DFT results

- Ta5CN4 (P-6m2), neutral C vacancy, 40-atom cell, from the pure elements: TPSS (remark: doubtful: it includes the strain energy of another functional's geometry) formation enthalpy 2.32 eV
- scheelite-type CaMoO4 (I41/a), Sc substituting for Ca, 1 in 8: DFT (r2SCAN) energy of substitution 0.58 eV
- MnAuSe₄ (#10): DFT-PBEsol K_0 43 GPa
- LaY₃Ni₈ (#8), neutral vacancy on the Ni sublattice (site 3 of 4), pure-element reservoirs, 36-atom supercell: DFT-PBEsol formation enthalpy 2.00 eV
- Ba₂Sc₂Au₂TeSe₅ (#6): DFT-PBEsol heat of formation -1.34 eV/atom
- GeSeTe (#12), sheet, 1L: rVV10 heat of formation 0.03 eV/atom
- HfVSi₂O₇ (#5), N substituting for O (site 1 of 4), 1 in every 21 substituted: DFT-PBEsol energy of substitution 2.81 eV
- Cd₂HfTiO₆ (#146): MACE-MPA-0 (machine-learned potential) heat of formation -2.55 eV/atom